Calculations on ZnAgPd2 (Fm-3m) with rVV10 yield a computed band gap of 0.00 eV.